Calculated properties

formula, space group, case, functional, result
SrSn4Se5, Immm, -2% uniaxial strain parallel to [010], r²SCAN, cell parameter a 4.311 Å; cell parameter along the b axis 5.956 Å; unit-cell edge length c 21.59 Å; D_calc 5.736 g/cc; mean nearest-neighbor separation 2.978 Å; shortest Sr–neighbor distance in the first coordination shell 2.978 Å
FePd5, P-62m, -, EAM (force field), isotropic shear modulus μ (Hill approximation) 52.42 GPa; E_VRH 144.3 GPa; second-order elastic constant C11 284.8 GPa; second-order elastic constant C12 176.2 GPa; second-order elastic constant C13 134.1 GPa; second-order elastic constant C33 290.1 GPa